First-principles data

DFT-HSE06 gives chalcopyrite N₂SnZn (under an applied pressure of 5 GPa) a lowest zone-center optical phonon frequency (negative if imaginary) of 146.5 1/cm.
HSE06+BSE predicts that AlB5N6 (P3m1) (+1.5% biaxial strain in the (0001) plane) has a binding energy E_b of the lowest-energy direct exciton of 0.751 eV, an E_opt (first bright exciton) of 5.798 eV and a refractive index n at 589 nm with electron-hole interaction of 2.150.
DFT-r2SCAN gives Bi₂CsMg₂Rb (P4mm) a lowest zone-center optical phonon frequency (negative if imaginary) of 49.51 1/cm.
DFT-r2SCAN predicts that Bi₄S₅Te (C2/m) has a conduction-band effective mass of 0.21 m0.
TASK predicts that F₆InNaRb₂ (I4/m) (+1.2% (110) biaxial strain) has a computed minimum direct band gap of 8.371 eV.
Stillinger-Weber (force field) predicts that HgS₄Se₄Zn₇ (P3m1) has a bulk elastic modulus of 77 GPa.
PET-OMAD-S (machine-learned potential) predicts that AuCa₂Pt (Amm2) has a V/N of 23.2 A^3/atom.
PBEsol+D3(BJ) predicts that H₆NaOsY (F-43m) has a VRH Poisson's ratio of 0.234, a longitudinal acoustic velocity (polycrystalline average) of 4.848 km/s, a shear sound speed (polycrystalline) of 2.858 km/s and a Debye temperature from elastic constants of 452.1 K.